DFT results

| Crystal | Case | Functional | Remark | Energy of the transition state relative to the gas-phase reactant [eV] |
|---|---|---|---|---|
| the reaction chd* → cyclo[CH2CHCHCHCHCH]* + H* on Ir(111) precovered with 2.9 PF3 per nm² | 1.03 nm² cell, chd: 1,3-cyclohexadiene | RPBE//rev-vdW-DF2 | any barrier to entering the layer is left out | 0.57 |